Calculated properties

Co2Pt3O8 (space group P4_332); r2SCAN; maximum local magnetic moment 2.34 μ_B; volume magnetization μ_0M 0.00 T; FM stabilisation energy against the most favourable competing order -12 meV per magnetic atom
alpha-MnTe (space group P6_3/mmc); r2SCAN+U; maximum local magnetic moment 4.54 μ_B; volume magnetization μ_0M 0.00 T; FM stabilisation energy against the most favourable competing order -77 meV per magnetic atom; vs experiment: ordered moment = 5 μB (NiAs type, for Mn)
Nb2WO3 (space group P4/mmm); r2SCAN; maximum local magnetic moment 0.18 μ_B; volume magnetization μ_0M 0.00 T; unsigned degree of spin polarisation at E_F 0.00 %; FM stabilisation energy against the most favourable competing order -6 meV per magnetic atom
TaFe2Ru9Ga2Al4 (space group C2/m); r2SCAN; maximum local magnetic moment 3.01 μ_B; volume magnetization μ_0M 0.00 T; unsigned degree of spin polarisation at E_F 0.00 %; FM stabilisation energy against the most favourable competing order -43 meV per magnetic atom
Ho3Mn2Ni7 (space group R-3m); r2SCAN (remark: 4f moments left out); maximum local magnetic moment 3.47 μ_B; volume magnetization μ_0M 0.00 T; unsigned degree of spin polarisation at E_F 0.00 %; FM stabilisation energy against the most favourable competing order -11 meV per magnetic atom
LaGdCuTiO6 (space group P2_1/m); r2SCAN+U; maximum local magnetic moment 6.86 μ_B; volume magnetization μ_0M 0.00 T; FM stabilisation energy against the most favourable competing order -26 meV per magnetic atom
CaDy3WMn3B16 (space group Pm); r2SCAN (remark: 4f moments left out; the magnetic order is undecided); maximum local magnetic moment 2.22 μ_B; volume magnetization μ_0M 0.19 T; unsigned degree of spin polarisation at E_F 40 %; FM stabilisation energy against the most favourable competing order -1 meV per magnetic atom
ZnMnO2 (space group Pmn21); r2SCAN; maximum local magnetic moment 3.90 μ_B; volume magnetization μ_0M 0.00 T; FM stabilisation energy against the most favourable competing order -129 meV per magnetic atom
TaNi2Te2 (space group P-3m1); r2SCAN (remark: the magnetic order is undecided); maximum local magnetic moment 0.20 μ_B; volume magnetization μ_0M 0.00 T; unsigned degree of spin polarisation at E_F 0.00 %; FM stabilisation energy against the most favourable competing order -1 meV per magnetic atom
Hf11Zr4C8 (space group P3m1); r2SCAN (remark: the magnetic order is undecided); maximum local magnetic moment 0.06 μ_B; volume magnetization μ_0M 0.01 T; unsigned degree of spin polarisation at E_F 13 %
Fe3Sn2S2 (space group R-3m); r2SCAN; maximum local magnetic moment 2.55 μ_B; volume magnetization μ_0M 0.72 T; unsigned degree of spin polarisation at E_F 51 %; FM stabilisation energy against the most favourable competing order 60 meV per magnetic atom
LiTl2CrF6 (space group Fm-3m); HSE06 (remark: the magnetic order is undecided); maximum local magnetic moment 2.44 μ_B; volume magnetization μ_0M 0.24 T; FM stabilisation energy against the most favourable competing order 0.0 meV per magnetic atom